Computed values

| Formula | System | Method | Remark | Result |
|---|---|---|---|---|
| IrO(CH₂CHCHCH₂)* dissociation to Ir(CH₂CHCHCH₂)* + O* at the (111) surface of iridium | - | harmonic transition-state theory on r2SCAN+rVV10//rev-vdW-DF2 | the same calculation in rev-vdW-DF2 missed its lab check on barriers | 200 °C forward rate constant, log10(k/s⁻¹) 7.3; 300 °C forward rate constant, log10(k/s⁻¹) 8.3; 400 °C forward rate constant, log10(k/s⁻¹) 9.0; log10(k_rev/s⁻¹) at 300 °C, per site at unit coverages 8.2 |
| SiHCl₃* dissociation to SiCl₃* + H* at the (211) surface of rhodium | - | harmonic transition-state theory on optB88-vdW//rev-vdW-DF2 | the same calculation in rev-vdW-DF2 missed its lab check on barriers; it probably has a faster way to split; further bonds break past the saddle | 200 °C forward rate constant, log10(k/s⁻¹) 12.1; 300 °C forward rate constant, log10(k/s⁻¹) 12.2; 400 °C forward rate constant, log10(k/s⁻¹) 12.3; log10(k_rev/s⁻¹) at 300 °C, per site at unit coverages -2.1; base-10 logarithm of the reactive sticking coefficient at 300 °C 0.0 |
| Al(N(CH₃)₂)2(acac)* → Al(N(CH₃)₂)2* + acac* on the Al/Sc-terminated Al₃Sc(111) surface | acac: acetylacetonate | harmonic transition-state theory on RPBE//rev-vdW-DF2 | DFT didn't follow the whole path; the reactant is unbound in this method, so this means little | 200 °C forward rate constant, log10(k/s⁻¹) 6.0; 300 °C forward rate constant, log10(k/s⁻¹) 7.3; 400 °C forward rate constant, log10(k/s⁻¹) 8.1 |
| Si₃H₈* + Br* -> SiH₃SiH₂SiH₂* + HBr* step on the Si-terminated TaSi₂(101̄2) slab | - | harmonic transition-state theory on optB88-vdW//rev-vdW-DF2 | the same calculation in rev-vdW-DF2 missed its lab check on barriers | log10 of the forward reaction rate per site in s⁻¹ at unit coverages and 200 °C -1.0; log10 of the forward reaction rate per site in s⁻¹ at unit coverages and 300 °C 1.7; log10 of the forward reaction rate per site in s⁻¹ at unit coverages and 400 °C 3.6; log10(k_rev/s⁻¹) at 300 °C, per site at unit coverages 7.1 |
| the reaction Ru(cod)(CO)3* + O* → Ru(cyclo[CCH2CH2CHCHCH2CH2CH])(CO)3* + OH* on Ru(0001) | cod: 1,5-cyclooctadiene | harmonic transition-state theory on optB88-vdW//rev-vdW-DF2 | the same calculation in rev-vdW-DF2 missed its lab check on barriers; a ligand is bound by another atom than usual; only an estimate, as no saddle converged | log10 of the forward reaction rate per site in s⁻¹ at unit coverages and 200 °C -5.9; log10 of the forward reaction rate per site in s⁻¹ at unit coverages and 300 °C -2.3; log10 of the forward reaction rate per site in s⁻¹ at unit coverages and 400 °C 0.2; log10(k_rev/s⁻¹) at 300 °C, per site at unit coverages -0.6 |
| the reaction MoO2(acac)2* + O* → MoO2(acac)* + CH3C(O)2CHC(CH3)O* on Mo(111) | acac: acetylacetonate | harmonic transition-state theory on optB88-vdW//rev-vdW-DF2 | the same calculation in rev-vdW-DF2 missed its lab check on barriers; the saddle is only one stage's, and another may be higher; the barrier may be too low, as DFT didn't follow the whole path; DFT didn't follow the whole path | log10 of the forward reaction rate per site in s⁻¹ at unit coverages and 200 °C -0.6; log10 of the forward reaction rate per site in s⁻¹ at unit coverages and 300 °C 1.7; log10 of the forward reaction rate per site in s⁻¹ at unit coverages and 400 °C 3.3; log10(k_rev/s⁻¹) at 300 °C, per site at unit coverages -1.4 |
| reaction Ni(EtCp)2* → Ni(cyclo[C(CHCH3)CHCHCHCH])(EtCp)* + H* on Ni/Si-terminated NiSi(111) | - | harmonic transition-state theory on optB88-vdW//rev-vdW-DF2 | the same calculation in rev-vdW-DF2 missed its lab check on barriers | 200 °C forward rate constant, log10(k/s⁻¹) 4.9; 300 °C forward rate constant, log10(k/s⁻¹) 6.5; 400 °C forward rate constant, log10(k/s⁻¹) 7.6; log10(k_rev/s⁻¹) at 300 °C, per site at unit coverages -6.5; base-10 logarithm of the reactive sticking coefficient at 300 °C 0.0 |
| Mo(NH₃)(OH)* → Mo(NH₃)* + OH* on the Mo/N-terminated β-Mo₂N(001) surface | - | harmonic transition-state theory on r2SCAN+rVV10//rev-vdW-DF2 | the same calculation in rev-vdW-DF2 missed its lab check on barriers | 200 °C forward rate constant, log10(k/s⁻¹) 5.8; 300 °C forward rate constant, log10(k/s⁻¹) 7.1; 400 °C forward rate constant, log10(k/s⁻¹) 8.0; log10(k_rev/s⁻¹) at 300 °C, per site at unit coverages 10.4 |
| surface reaction Ni(CO)₃_ads → Ni(CO)₂_ads + CO_ads on NiSi₂(111), Si termination | - | harmonic transition-state theory on RPBE//rev-vdW-DF2 | the saddle has no imaginary mode on a rigid slab | 200 °C forward rate constant, log10(k/s⁻¹) 9.9; 300 °C forward rate constant, log10(k/s⁻¹) 10.3; 400 °C forward rate constant, log10(k/s⁻¹) 10.6; log10(k_rev/s⁻¹) at 300 °C, per site at unit coverages 12.1 |
| the reaction Ru(chd)(CO)3* → Ru(chd)(CO)2* + CO* on Ru/Si-terminated CsCl-type RuSi(110) precovered with 12.9 Si per nm² | 1.7 nm² cell, chd: 1,3-cyclohexadiene | harmonic transition-state theory on RPBE//rev-vdW-DF2 | may be too fast, as any rise to the separated fragments isn't counted; the reactant is unbound in this method, so this means little | 200 °C forward rate constant, log10(k/s⁻¹) -5.2; 300 °C forward rate constant, log10(k/s⁻¹) -2.4; 400 °C forward rate constant, log10(k/s⁻¹) -0.4 |
| CHC* → C2* + H* on the Al-terminated Al₃Ta(110) surface | - | harmonic transition-state theory on rev-vdW-DF2 | this method missed its lab check on barriers | 200 °C forward rate constant, log10(k/s⁻¹) 4.4; 300 °C forward rate constant, log10(k/s⁻¹) 6.0; 400 °C forward rate constant, log10(k/s⁻¹) 7.1; log10(k_rev/s⁻¹) at 300 °C, per site at unit coverages 11.2 |
| dissociation of adsorbed TiI₄ into adsorbed TiI₃ and I on Si/Ti-terminated C54 TiSi₂(131) (a < b < c setting) | - | harmonic transition-state theory on RPBE//rev-vdW-DF2 | the saddle has no imaginary mode on a rigid slab; it probably has a faster way to split | 200 °C forward rate constant, log10(k/s⁻¹) 12.6; 300 °C forward rate constant, log10(k/s⁻¹) 12.6; 400 °C forward rate constant, log10(k/s⁻¹) 12.6; log10(k_rev/s⁻¹) at 300 °C, per site at unit coverages 4.8; base-10 logarithm of the reactive sticking coefficient at 300 °C 0.0 |
| surface reaction SiI₄* → SiI₃* + I* on the Ni-terminated δ-Ni₂Si(100) surface (axes b < a < c) | - | harmonic transition-state theory on optB88-vdW//rev-vdW-DF2 | the same calculation in rev-vdW-DF2 missed its lab check on barriers; the saddle has no imaginary mode on a rigid slab; the barrier may be too low, as DFT didn't follow the whole path; it probably has a faster way to split; the saddle is mainly another motion than the bond's breaking | 200 °C forward rate constant, log10(k/s⁻¹) 12.3; 300 °C forward rate constant, log10(k/s⁻¹) 12.3; 400 °C forward rate constant, log10(k/s⁻¹) 12.3; log10(k_rev/s⁻¹) at 300 °C, per site at unit coverages -5.1; base-10 logarithm of the reactive sticking coefficient at 300 °C 0.0 |
| dissociation of adsorbed SiH₃OC(CH₃)(CHC(CH₃)(O)) into acac* and SiH₃* on Cu(111) | acac: acetylacetonate | harmonic transition-state theory on optB88-vdW//rev-vdW-DF2 | the same calculation in rev-vdW-DF2 missed its lab check on barriers; a lower, chelated state may have been missed; it probably has a faster way to split | 200 °C forward rate constant, log10(k/s⁻¹) 6.9; 300 °C forward rate constant, log10(k/s⁻¹) 7.9; 400 °C forward rate constant, log10(k/s⁻¹) 8.6 |
| the reaction Al(CH2CHCH2)I* → AlI* + CH2CHCH2* on Al/Rh-terminated RhAl(110) | - | harmonic transition-state theory on RPBE//rev-vdW-DF2 | - | 200 °C forward rate constant, log10(k/s⁻¹) 10.8; 300 °C forward rate constant, log10(k/s⁻¹) 11.1; 400 °C forward rate constant, log10(k/s⁻¹) 11.3; log10(k_rev/s⁻¹) at 300 °C, per site at unit coverages 6.5 |
| the reaction Al(CH3CH(CH2)CH3)F* → Al(CH3CH(CH2)CH3)* + F* on Al/Co-terminated CoAl(110) | - | harmonic transition-state theory on RPBE//rev-vdW-DF2 | - | 200 °C forward rate constant, log10(k/s⁻¹) 6.5; 300 °C forward rate constant, log10(k/s⁻¹) 7.6; 400 °C forward rate constant, log10(k/s⁻¹) 8.4; log10(k_rev/s⁻¹) at 300 °C, per site at unit coverages 12.2 |
| SiFCH₃* dissociation to SiCH₃* + F* at the (110) surface of tungsten | - | harmonic transition-state theory on RPBE//rev-vdW-DF2 | - | 200 °C forward rate constant, log10(k/s⁻¹) 12.1; 300 °C forward rate constant, log10(k/s⁻¹) 12.2; 400 °C forward rate constant, log10(k/s⁻¹) 12.2; log10(k_rev/s⁻¹) at 300 °C, per site at unit coverages 7.4 |
| the reaction Ti(CH3C(CH2)CH3)(CH3)Cl2* → Ti(CH3)Cl2* + CH3C(CH2)CH3* on Al-terminated γ-TiAl(110) | - | harmonic transition-state theory on rev-vdW-DF2 | this method missed its lab check on barriers; no saddle, as the path falls straight to the products | 200 °C forward rate constant, log10(k/s⁻¹) 12.5; 300 °C forward rate constant, log10(k/s⁻¹) 13.0; 400 °C forward rate constant, log10(k/s⁻¹) 13.1; log10(k_rev/s⁻¹) at 300 °C, per site at unit coverages 10.5 |
| reaction HCl* + O* → OH* + Cl* on Al-terminated θ-CuAl2(001) | - | harmonic transition-state theory on RPBE//rev-vdW-DF2 | no saddle, as the path falls straight to the products | log10 of the forward reaction rate per site in s⁻¹ at unit coverages and 200 °C 11.4; log10 of the forward reaction rate per site in s⁻¹ at unit coverages and 300 °C 11.5; log10 of the forward reaction rate per site in s⁻¹ at unit coverages and 400 °C 11.6 |
| the reaction C2H4* → 2 CH2* on Al-terminated Al3Ti(110) | - | harmonic transition-state theory on r2SCAN+rVV10//rev-vdW-DF2 | the same calculation in rev-vdW-DF2 missed its lab check on barriers | 200 °C forward rate constant, log10(k/s⁻¹) 0.9; 300 °C forward rate constant, log10(k/s⁻¹) 3.1; 400 °C forward rate constant, log10(k/s⁻¹) 4.8; log10(k_rev/s⁻¹) at 300 °C, per site at unit coverages -1.2; base-10 logarithm of the reactive sticking coefficient at 300 °C -9.3 |
| CH₂C(CH)OH* dissociation to CH₂C(CH)O* + H* at the (111) surface of platinum | - | harmonic transition-state theory on optB88-vdW//rev-vdW-DF2 | the same calculation in rev-vdW-DF2 missed its lab check on barriers | 200 °C forward rate constant, log10(k/s⁻¹) 6.0; 300 °C forward rate constant, log10(k/s⁻¹) 7.2; 400 °C forward rate constant, log10(k/s⁻¹) 8.2; log10(k_rev/s⁻¹) at 300 °C, per site at unit coverages 7.4 |
| SiH₂I₂* dissociation to SiHI₂* + H* over Si-precovered, Si-terminated CoSi₂(111) (16.1 adatoms/nm²) | A = 1.12 nm² | harmonic transition-state theory on rev-vdW-DF2 | this method missed its lab check on clean surfaces' barriers | 200 °C forward rate constant, log10(k/s⁻¹) 8.3; 300 °C forward rate constant, log10(k/s⁻¹) 9.1; 400 °C forward rate constant, log10(k/s⁻¹) 9.6; log10(k_rev/s⁻¹) at 300 °C, per site at unit coverages 1.9; base-10 logarithm of the reactive sticking coefficient at 300 °C -3.5 |
| cleavage of hydrogen from surface-bound COOH, with CO₂ and H both staying adsorbed, on tetragonal MoSi₂(112) terminated by silicon | - | harmonic transition-state theory on optB88-vdW//rev-vdW-DF2 | the same calculation in rev-vdW-DF2 missed its lab check on barriers | 200 °C forward rate constant, log10(k/s⁻¹) 12.5; 300 °C forward rate constant, log10(k/s⁻¹) 12.6; 400 °C forward rate constant, log10(k/s⁻¹) 12.7; log10(k_rev/s⁻¹) at 300 °C, per site at unit coverages 4.2 |
| elementary step C5H6* → C5H5* + H* on the N/Ti-terminated (100) surface of TiN | - | harmonic transition-state theory on optB88-vdW//rev-vdW-DF2 | the same calculation in rev-vdW-DF2 missed its lab check on barriers | 200 °C forward rate constant, log10(k/s⁻¹) 6.8; 300 °C forward rate constant, log10(k/s⁻¹) 7.8; 400 °C forward rate constant, log10(k/s⁻¹) 8.6; log10(k_rev/s⁻¹) at 300 °C, per site at unit coverages 3.8; base-10 logarithm of the reactive sticking coefficient at 300 °C -1.9 |
| CH₂NH* → CH₂* + NH* on Si-terminated PtSi(011) (lattice parameters b < a < c) | - | harmonic transition-state theory on optB88-vdW//rev-vdW-DF2 | the same calculation in rev-vdW-DF2 missed its lab check on barriers | 200 °C forward rate constant, log10(k/s⁻¹) -2.9; 300 °C forward rate constant, log10(k/s⁻¹) 0.1; 400 °C forward rate constant, log10(k/s⁻¹) 2.3; base-10 logarithm of the reactive sticking coefficient at 300 °C -0.4 |
| the reaction CH2CC* → CHCC* + H* on Co(0001) | - | harmonic transition-state theory on rev-vdW-DF2 | this method missed its lab check on barriers | 200 °C forward rate constant, log10(k/s⁻¹) 5.2; 300 °C forward rate constant, log10(k/s⁻¹) 6.5; 400 °C forward rate constant, log10(k/s⁻¹) 7.5; log10(k_rev/s⁻¹) at 300 °C, per site at unit coverages 6.7 |
| reaction Ir(acac)* + H* → Ir* + Hacac* on Si-terminated IrSi(011) (axes b < a < c) | Hacac: acetylacetone (enol), acac: acetylacetonate | harmonic transition-state theory on optB88-vdW//rev-vdW-DF2 | the same calculation in rev-vdW-DF2 missed its lab check on barriers | log10 of the forward reaction rate per site in s⁻¹ at unit coverages and 200 °C -2.3; log10 of the forward reaction rate per site in s⁻¹ at unit coverages and 300 °C 0.4; log10 of the forward reaction rate per site in s⁻¹ at unit coverages and 400 °C 2.3; log10(k_rev/s⁻¹) at 300 °C, per site at unit coverages 8.1 |
| the reaction Ni(tmeda)Cl2* → Ni(CH3N(CH2)CH2CH2N(CH3)CH3)Cl2* + H* on Al/Ni-terminated NiAl(110) precovered with 6.1 Cl per nm² | 1.64 nm² cell, tmeda: tetramethylethylenediamine | harmonic transition-state theory on rev-vdW-DF2 | this method missed its lab check on clean surfaces' barriers; the search may have missed a lower arrangement of the layer; the barrier may be too low, as DFT didn't follow the whole path; may be too fast, as any rise to the separated fragments isn't counted | 200 °C forward rate constant, log10(k/s⁻¹) 2.0; 300 °C forward rate constant, log10(k/s⁻¹) 4.0; 400 °C forward rate constant, log10(k/s⁻¹) 5.5 |
| C₂H₄* → CH₂CH* + H* on the Si-terminated Mo₃Si(110) surface | - | harmonic transition-state theory on rev-vdW-DF2 | this method missed its lab check on barriers | 200 °C forward rate constant, log10(k/s⁻¹) 6.7; 300 °C forward rate constant, log10(k/s⁻¹) 7.7; 400 °C forward rate constant, log10(k/s⁻¹) 8.4; log10(k_rev/s⁻¹) at 300 °C, per site at unit coverages 8.6; base-10 logarithm of the reactive sticking coefficient at 300 °C -2.3 |
| the reaction CCCCC* → CCCC* + C* on Si-terminated NbSi2(10-12) | - | harmonic transition-state theory on optB88-vdW//rev-vdW-DF2 | the same calculation in rev-vdW-DF2 missed its lab check on barriers; the surface itself rearranges | 200 °C forward rate constant, log10(k/s⁻¹) -1.1; 300 °C forward rate constant, log10(k/s⁻¹) 1.3; 400 °C forward rate constant, log10(k/s⁻¹) 3.0; log10(k_rev/s⁻¹) at 300 °C, per site at unit coverages -2.8 |